Computed values

Compound	Space group	Case	Functional	Remark	Cell spin magnetic moment [μ_B]	Largest single-site spin moment (m_max) [μ_B]
Si3Sn	P-4m2	As substituting for Si (next to 4 Si), under +1.6% of biaxial strain in the (001) plane, 1 in 24	PBE	doubtful	0.261	0.014
RbKRhF6	F-43m	neutral F interstitial, 36-atom cell	PBE	-	4.863	0.717
Li4Nb3Mn3Te2O16	Cm	neutral antisite Mn on the Li sublattice (Mn_Li) (site 4 of 4), 28-atom host supercell	r²SCAN	not the ground state	20	4.099
ordered Ga0.25Al0.75N	P-43m	N-site C (C_N), 25% C doping	PBE+D3	-	0.995	0.560